formula; system; theory; remark; result
amorphous Hf2Si2O5N2; reaction Hf-N + HF → Hf-F + H-N of one molecule with one Hf-N bond, lowest found in a search over such bonds; r²SCAN on r²SCAN+rVV10 geometries; "the same calculation in r2SCAN+rVV10 missed its lab check on reaction energies; a learned potential made the glass; the search is unsure in glasses with a metal; the attacked bond doesn't fully break"; net reaction energy E_rxn (reference: molecule in vacuum and empty glass matrix, negative values favorable) -1.98 eV
CCHC(a) → CHC(a) + C(a) on the ruthenium (10-11) surface; -; RPBE//rev-vdW-DF2; not checked against measurements; reaction energy for separately adsorbed reactants and products -0.77 eV
Al(C2H5)Cl* → AlCl* + C2H5* on Al-terminated θ-CuAl2(001); -; optB88-vdW//rev-vdW-DF2; this method puts whole depositions too far uphill; reaction energy for separately adsorbed reactants and products 0.35 eV
bare TiN(100); "reaction MoCl5 → MoCl5* (between the inhibitors) at a full inhibitor layer of aniline (bound by aniline → C6H6N* + ½ H2; 4.5 per nm²), 1.78 nm² cell"; optB88-vdW//r²SCAN+rVV10; not checked against measurements; energy of the adsorbed products relative to the separated reactants -1.42 eV
CHC(CF)O(ads) → CHC(C)O(ads) + F(ads) on the Cu(111) surface; -; optB88-vdW//rev-vdW-DF2; not checked against measurements; reaction energy for separately adsorbed reactants and products 0.03 eV
ZnCl* dissociation to Zn* and Cl* on the Ir(111) surface; -; RPBE//rev-vdW-DF2; this method puts whole depositions too far uphill; reaction energy for separately adsorbed reactants and products 0.70 eV
reaction Al(CH3CH(CH2)CH3)2(EtCp)* → Al(CH3CH(CH2)CH3)(EtCp)* + CH3CH(CH2)CH3* on Al/Ni-terminated NiAl(110); -; rev-vdW-DF2; this method puts whole depositions too far uphill; reaction energy for separately adsorbed reactants and products -0.31 eV
SiF2CH3* → SiFCH3* + F* on the Si-terminated CoSi2(111) surface; -; rev-vdW-DF2; not checked against measurements; reaction energy for separately adsorbed reactants and products 0.32 eV
the reaction Al(CH3)ClF* → Al(CH3)F* + Cl* on Al-terminated Al3Ta(110); -; r²SCAN+rVV10//rev-vdW-DF2; this method puts whole depositions too far uphill; reaction energy for separately adsorbed reactants and products 0.57 eV
amorphous SiOₓ with x = 1.5 (modelled as Si44O66); reaction Si-O + HF → Si-F + H-O of one molecule with one Si-O bond, mean over 3 typical bonds; PBE0-D3(BJ) on r²SCAN+rVV10 geometries; "the same calculation in r2SCAN+rVV10 missed its lab check on reaction energies; the glass is a bond-switching model"; net reaction energy E_rxn (reference: molecule in vacuum and empty glass matrix, negative values favorable) 0.41 eV
otherwise H-covered Ge(001)-2×1, strained by −3.0% in its plane; reaction Cl* + H* → HCl(g) (recombinative desorption) at neighbouring atoms of two dimers in one row (Ge-Cl and Ge-H), 2.41 nm² cell; HSE06-D3(BJ)//r²SCAN+rVV10; not checked against measurements; "ΔE_rxn (separated products) 2.35 eV; pre-desorption reaction energy (to adsorbed products) 1.99 eV; desorption energy of the volatile product 0.36 eV"
reaction of adsorbed H2 with adsorbed Br to give adsorbed HBr and adsorbed H on the (111) surface of Al3Sc terminated by both Al and Sc; -; rev-vdW-DF2; not checked against measurements; reaction energy for separately adsorbed reactants and products 1.31 eV
bare (110) face of molybdenum; "reaction MoCl5 → MoCl4* + Cl* at a full inhibitor layer of ethanethiol (bound by EtSH → C2H5S* + ½ H2; 5.9 per nm²), 1.54 nm² of surface per supercell"; optB88-vdW//r²SCAN+rVV10; "not checked against measurements; the inhibitors move aside, over an unknown barrier"; energy of the adsorbed products relative to the separated reactants -1.45 eV
non-crystalline HfO2 with 6.7 surface OH groups per square nanometer; "reaction AcOH → OAc* + H* (by O-H scission; AcOH = acetic acid), 1.19 nm² of surface per supercell"; ωB97M-V//r²SCAN+rVV10; "not checked against measurements; one patch of a glass that a learned potential made; other bonds change too"; energy of the adsorbed products relative to the separated reactants -1.49 eV
clean Si(001)-(2×1) apart from the reaction site; "reaction PH* → P* + H* (decomposition of an adsorbed fragment; the group's H moves to a surface Si atom that is bonded to its site) bridging neighbouring atoms of two dimers in one row (Si and Si), slab model with a 2.36 nm² lateral cell"; HSE06-D3(BJ)//r²SCAN+rVV10; "not checked against measurements; the surface rearranged as it relaxed"; reaction energy to the product at the most stable site found -1.17 eV
otherwise clean Si(001)-2×1, with its top layer of Ge; "reaction PH2* → PH* + H* (decomposition of an adsorbed fragment; the group's H moves to a surface Ge atom that is two bonds from its site, and its P atom bonds to a surface Ge atom that is two bonds from its site) at the two atoms of one dimer (Ge-PH2 and Ge-H), 2.36 nm² cell"; RPBE//r²SCAN+rVV10; not checked against measurements; reaction energy to the product at the most stable site found 0.14 eV
NH2* dissociation into NH* and H* on the Si-terminated C49-TiSi2(021) surface (a < c < b); -; rev-vdW-DF2; not checked against measurements; reaction energy for separately adsorbed reactants and products 0.10 eV
non-crystalline TiO2 with 4.1 surface OH groups per square nanometer; "reaction [C4H9S]* + MoCl5 → Cl* + [C4H9S]MoCl4 at a full inhibitor layer of butanethiol (bound by BuSH + OH* → C4H9S* + H2O; 2.7 per nm²), 1.46 nm² of surface per supercell"; rev-vdW-DF2//r²SCAN+rVV10; "not checked against measurements; one patch of a glass that a learned potential made; the separated products may be too high"; overall reaction energy, separated reactants to separated products -0.57 eV
decomposition of adsorbed CHCHC to adsorbed CHC and adsorbed CH on Co/Si-terminated CoSi(100); -; optB88-vdW//rev-vdW-DF2; not checked against measurements; reaction energy for separately adsorbed reactants and products 0.71 eV
reaction Hf(N(CH3)2)2N* → Hf(N(CH3)2)2* + N* on Hf/N-terminated HfN(100); -; RPBE//rev-vdW-DF2; "this method puts whole depositions too far uphill; the program warned about an electronic state"; reaction energy for separately adsorbed reactants and products 2.49 eV
decomposition of adsorbed Al(C2H5)F2 to adsorbed AlF2 and adsorbed C2H5 on Al/Ir-terminated IrAl(110); -; RPBE//rev-vdW-DF2; this method puts whole depositions too far uphill; reaction energy for separately adsorbed reactants and products -0.09 eV
elementary step *Al(CH3)3 + *RhCl3 → *Al(CH3)3Cl + *RhCl2 on the Rh(111) surface; -; optB88-vdW//rev-vdW-DF2; "this method puts whole depositions too far uphill; a pose with a barely broken bond is lower"; reaction energy for separately adsorbed reactants and products 0.88 eV
CH3CH(O)CHN(CH2)CH2* → CH3CHCHN(CH2)CH2* + O* on the Si-terminated NiSi2(111) surface; -; rev-vdW-DF2; not checked against measurements; reaction energy for separately adsorbed reactants and products 0.14 eV
CH3NCH2* → CH3NCH* + H* on the Ni/Si-terminated NiSi(010) surface (lattice parameters b < a < c); -; RPBE//rev-vdW-DF2; not checked against measurements; reaction energy for separately adsorbed reactants and products 0.21 eV